First-principles data

compound & symmetry & system & method & average Poisson strain [%] \\
\hline
PtIn2GeO6 & #146 & +3.6% uniaxial strain along [0001] & r²SCAN & -1.090 \\
NbMoSe4 & #164 & +0.75% uniaxial strain along [11-20] & r2SCAN+D3(BJ) & -0.171 \\
CeCoSi & #129 & +1.5% uniaxial strain along [001] & GGA-PBEsol & -0.497 \\
ordered Mg0.8Zn0.2S & #160 & +1.5% uniaxial strain along [11-20] & HSE & -0.498 \\
Y3ScO6 & #148 & +1.5% uniaxial strain along [0001] & HSE & -0.476 \\
Y3Pd2Al7 & R-3m & +2% uniaxial strain along [0001] & r²SCAN & -0.476 \\
Co2B & #140 & +1% uniaxial strain along [110] & GGA-PBEsol & -0.357 \\
1T-NbS2 & #164 & +2.4% uniaxial strain along [1-100] & r2SCAN+D3(BJ) & -0.489 \\
Hf2N & #141 & +0.8% uniaxial strain along [110] & r²SCAN & -0.259 \\
Y2SnC & P63/mmc & -1.2% uniaxial strain along [11-20] & r²SCAN & 0.256 \\
MnFe4Co4Ni & #99 & +3% uniaxial strain along [110] & GGA-PBEsol & -1.060 \\
ordered SrAuP0.5As0.5 & #187 & +1.2% uniaxial strain along [11-20] & r²SCAN & -0.322 \\
stannite-type Cu2MnSnS4 & - & +1% uniaxial strain along [001] & GGA-PBEsol & -0.388 \\
Ta7Mo & #166 & +2.4% uniaxial strain along [1-100] & r²SCAN & -0.848 \\
Cs3Cl2Br & P-6m2 & +0.8% uniaxial strain along [0001] & GGA-PBEsol & -0.270 \\
GeSb2Te4 & #160 & -1.2% uniaxial strain along [11-20] & rev-vdW-DF2 & 0.334 \\
UFe2Ge2 & #139 & +1% uniaxial strain along [001] & GGA-PBEsol & -0.284 \\
Hg2Mg3SSe4 & R3m & +2.4% uniaxial strain along [0001] & HSE & -0.652 \\
4H-Ge & - & +2% uniaxial strain along [0001] & r²SCAN & -0.244 \\
TaCu5 & #189 & +3% uniaxial strain along [0001] & r²SCAN & -0.582 \\
Y3IrAl3SnGe & #174 & +0.75% uniaxial strain along [11-20] & r²SCAN & -0.169 \\
GeBi2Te4 & #166 & -2.4% uniaxial strain along [11-20] & r2SCAN+rVV10 & 0.755 \\
MgIn2 & #139 & +3% uniaxial strain along [110] & GGA-PBEsol & -1.235 \\
HgGeBi2 & #122 & -0.8% uniaxial strain along [110] & r²SCAN & 0.280 \\